Simulation summary

| Crystal | Space group | Case | Method | Remark | Result |
|---|---|---|---|---|---|
| amorphous SiBCN with 8 at.% H (Si28B24N54C8H10 model) | - | reaction B-N + NH3 → B-NH2 + H-N of one molecule with one B-N bond, mean of representative bonds, n = 3 | PBE0-D3(BJ) on r2SCAN+rVV10 geometries | barely checked against measurements; the glass is a bond-switching model; this glass's gap and easiest reactions may be those of defects; probably about 0.2 eV too low, to judge by coupled cluster on molecules; at some sites the attacked bond doesn't fully break | transition-state energy (relative to the free gas and the empty glass) 1.50 eV |
| Ti-substituted Pca2₁ Hf0.5Zr0.5O2, 6.25% of cation sites | - | film orientation (001), biaxial strain +1%, one Hf15Zr15Ti2O64 SQS, switching path: uniform, via Pbcm, oxygen through the cation planes | HSE06 on r2SCAN+rVV10 geometries | - | calculated band gap (at the transition state) 4.64 eV |
| Ru(0001) (clean surface) | - | reaction HfCp(NMe2)3 → Hf(C5H5)(NMe2)2* + NMe2* (HfCp(NMe2)3 = (cyclopentadienyl)tris(dimethylamido)hafnium) at a full inhibitor layer of ethanethiol (bound by EtSH → C2H5S* + ½ H2; 6.3 per nm²), less one molecule per cell,, simulation cell cross-section 1.57 nm² | optB88-vdW//r2SCAN+rVV10 | not checked against measurements; from a constrained structure, not a true saddle | transition-state energy (relative to the separated reactants) 3.80 eV; activation barrier (from the adsorbed state) 4.65 eV; shift of the transition-state energy by the inhibitor (inhibited less uninhibited surface, each at its best site) 5.51 eV |
| a single Cu adatom at a B step (with a triangular microfacet), with Al in every second site of its edge, of Cu(111) | - | - | transition-state theory on RPBE with r2SCAN+rVV10's prefactor | the same calculation in r2SCAN+rVV10 missed its lab check on barriers; the added element's arrangement is assumed; the prefactor is assumed, and may be tenfold off | rate per path of descending the step by exchange (25 °C) 7.5e+09 s⁻¹; rate per path of descending the step by exchange (100 °C) 2.3e+10 s⁻¹; rate per path of descending the step by exchange (250 °C) 8.4e+10 s⁻¹ |
| a-In–Ga–Zn–O with cation ratio In:Ga:Zn = 2:1:1 | - | O atom (bonded to 4 In; 3.27 Å from the defect) at an O vacancy holding one H (charge -1; as H on metal; the missing O was bonded to 1 In, 1 Ga and 1 Zn; nearest metals Zn at 1.9 Å, In at 2.2 Å, Ga at 2.4 Å, Ga at 3.0 Å and Ga at 3.4 Å) | HSE06 on r2SCAN geometries | such values missed their lab check; a learned potential made the glass; metals trap two of the electrons, and in HSE06 such forms are almost never as stable as charge +1; includes a lasting rearrangement of the glass | quadrupole coupling C_Q of ¹⁷O -1.64 MHz |
| gaseous Cu(tfac) | - | tfac: trifluoroacetylacetonato | PBE0-D3(BJ) | - | shortest Cu-O distance (centre to ligand) 1.885 Å; longest Cu-O distance (centre to ligand) 1.889 Å; intrinsic atomic orbital charge on the central Cu 0.73 e; Bader charge on the central Cu 0.71 e |
| ZnGaInO4 | P2/m, monoclinic | O_i–Al_Ga pair, Ga and Zn ordered in rows, charge +1, spin 1/2, about Cs symmetry, nucleus: In with 6 O at 2.13 to 2.36 Å, 2.36 Å from the atom with the most spin | DD-PBE0 on HSE06 geometries | - | quadrupole coupling eQVzz/h of ¹¹⁵In 214 MHz; net spin on the atom (in its Voronoi cell) -0.001 electrons |
| Pb2ZrTiO6 | R3m | Al on Pb's site, on the 3a site with 9 O neighbours at a mean 2.77 Å | DD-RSH-CAM | a further charge may be stable; this method missed its lab check | highest stable charge 1 e; lowest stable charge 0.00 e |
| β-Si3N4 | P63/m, hexagonal | Hg_Si, lowest formation energy configuration for each q | DD-r2SCAN | not checked against measurements | relaxation volume (charge 0) 16.0 Å³ |
| H-terminated Si(111) (one H per top Si atom) with 5.2 H per nm² replaced by Cl | - | reaction H(surface) + 1/2 Cl2(g) → Cl(surface) + 1/2 H2(g), 1.15 nm^2 surface supercell | HSE06//r2SCAN+rVV10 | r2SCAN+rVV10 missed its lab check on metals | mean reaction energy (from zero up to this coverage) -1.59 eV |
| V/N co-substituted polar orthorhombic HfO2, V at 3.12% of the cation sublattice and N at 1.56% of the anion sublattice | - | unstressed, one Hf31VO63N SQS, uniform polarization inversion, SA-type oxygen displacement across the cation planes, Pbcm structure on the path | r2SCAN+rVV10 | not checked against measurements | switching barrier 159.6 meV per formula unit; energy of the reversed state relative to the start, with the dopants left in place 0.1 meV per formula unit; spontaneous polarization (half the charge switched along c) 69.7 μC/cm² |
| AlMe2Cl adsorbed on α-cristobalite SiO2(101) with 4.9 NH2 per nm² | - | adsorbed without dissociation, 0.61/nm² | r2SCAN+rVV10 | the surface is metastable, as it has a lower form | shortest bond from adsorbate Al to surface N 2.00 Å; shortest hydrogen bond (N-H···Cl, from the surface's H to the acceptor) 2.56 Å; largest change in Al-Cl bond length on adsorption 0.085 Å; largest change in Al-C bond length on adsorption 0.036 Å |
| zinc-blende SiGe | F-43m, cubic | V_Si–P_Ge pair, an ordered alloy, charge -2, spin 1/2, about Cs symmetry, nucleus: Si with 4 Ge at 2.40 Å, 6.24 Å from the atom with the most spin, mean of 2 alike | r2SCAN on HSE06 geometries | - | net spin on the atom (in its Voronoi cell) 0.009 electrons |
| 4H-SiC | - | O_C–N_C pair, 4H polytype, charge +1, C1 symmetry, atom: the defect's N, with 3 Si as neighbours | DFT-r2SCAN | - | on-site force constant (stiffest axis, with all other atoms held) 25.4 eV/Å²; on-site force constant (middle axis, with all other atoms held) 24.5 eV/Å²; on-site force constant (softest axis, with all other atoms held) 11.0 eV/Å² |
| the gas-phase reaction GeH2(NCMe) → GeH2 + MeCN | - | NCMe: acetonitrile | r2SCAN-D4//PBE0-D3(BJ) | not checked against measurements | bond dissociation enthalpy at 298 K 82.4 kJ/mol |
| SnO2 (tetragonal, P42/mnm) with 4.17% Ta occupancy of the Sn site (1.1×10²¹ cm⁻³) | - | neutral dopants in a periodic supercell, undoped r2SCAN lattice parameters, without SOC | LAK on r2SCAN geometries | not checked against measurements | shift of the valence band edge on doping (aligned at the host's cores) -0.042 eV; spectral weight kept by the valence band edge 99 %; share of the valence band edge on Ta 0.0 %; shift of the conduction band edge on doping (aligned at the host's cores) 0.070 eV; spectral weight kept by the conduction band edge 97 %; share of the conduction band edge on Ta 1.2 % |
| [PtCl(OH)4(H2O)]⁻(aq) | - | octahedral structure, 2S + 1 = 1 | B3LYP-D4/C-PCM with no outer waters | - | bond length from Pt to Cl 2.372 Å; shortest bond length from Pt to hydroxide 1.968 Å; longest bond length from Pt to hydroxide 2.021 Å; bond length from Pt to water 2.116 Å |
| a-In–Ga–Zn–O with cation ratio In:Ga:Zn = 5:1:6 | - | Zn atom (bonded to 4 O; 2.91 Å from the defect) at interstitial H (charge -1; as H on metal; nearest metals In at 2.1 Å, In at 2.2 Å, In at 2.2 Å, In at 2.9 Å and Zn at 2.9 Å) | LAK on r2SCAN geometries | such values missed their lab check; a learned potential made the glass; usually not the lowest form at this charge | quadrupole coupling C_Q of ⁶⁷Zn 14.0 MHz |
| amorphous Ga-Zn oxide (Ga:Zn = 1:2) | - | O atom (bonded to 1 Ga and 2 Zn; 2.54 Å from the defect) at interstitial H (charge -1; as H on metal; nearest metals Zn at 1.7 Å, Zn at 1.7 Å, Zn at 2.6 Å, Ga at 2.6 Å and Zn at 3.4 Å) | HSE06 on r2SCAN geometries | such values missed their lab check; a learned potential made the glass; usually not the lowest form at this charge | quadrupole coupling C_Q of ¹⁷O 5.72 MHz |
| Br⁻ + AlBrI⁺ ion-pair channel of gas-phase AlBr2I under electron impact | - | - | ωB97M-V//ωB97X-D3(BJ) | not checked against measurements | thermochemical threshold energy at 0 K 8.20 eV |
| Ba–Ba pair (neutral atoms, isolated) | - | screened-to-unscreened ratio of the internuclear potential, for the lowest state found | scalar-relativistic r2SCAN | not checked against measurements | screening function (2.4 Å apart) 0.000143; screening function (2.6 Å apart) 5.87e-05; screening function (2.8 Å apart) 1.29e-05; screening function (3 Å apart) -1.36e-05; screening function (3.25 Å apart) -3.3e-05 |
| gas-phase dissociative ionization e⁻ + BCl(OEt) → BCl + OEt⁺ (rearranged) + 2 e⁻ | - | - | r2SCAN-D4//ωB97X-D3(BJ) | not checked against measurements | thermochemical threshold energy at 0 K 10.75 eV |
| amorphous In-Ga-Zn oxide (In:Ga:Zn = 2:2:1) | - | O atom (neighbours Zn at 1.95 Å (which has 4 O), In at 2.11 Å (5 O), In at 2.16 Å (6 O), In at 2.24 Å (6 O)), defect-free, quenched sample 3, 1 eV broadening, energy scale calibrated to ZnO's measured peak | r2SCAN with half a core hole | such values missed their lab check; a learned potential made the glass | onset of the O K-edge absorption (where the cross-section reaches 0.25 Mb) 531.70 eV; centroid of the O K-edge absorption (over 528 to 548 eV) 538.75 eV; peak energy of the O K-edge absorption (1st of 4 peaks) 533.5 eV; peak energy of the O K-edge absorption (2nd of 4 peaks) 535.2 eV; peak energy of the O K-edge absorption (3rd of 4 peaks) 538.5 eV; peak energy of the O K-edge absorption (4th of 4 peaks) 543.5 eV |
| La2O3 | P-3m1, trigonal | A-type structure, in shear on (10-11) along [-12-10], other stresses relaxed | DFT-r2SCAN | the indices depend on the axes' setting, which may be turned 180° about c from the usual one | strain energy (at 1.4% shear strain) 0.2 meV/atom; strain energy (at 3.5% shear strain) 1.3 meV/atom; strain energy (at 7% shear strain) 5.1 meV/atom; strain energy (at 10.5% shear strain) 11.6 meV/atom; strain energy (at 14% shear strain) 20.8 meV/atom; strain energy (at 17.5% shear strain) 32.5 meV/atom |